Calculated properties

Calculations on Pb2ZrHfO6 in P4/mmm (at 9 GPa) with DFT (LDA) yield a calculated band gap E_g of 2.3 eV.
Calculations on trigonal NiAs2O6 in P-31m with DFT-PBE yield a calculated band gap E_g of 1.2 eV.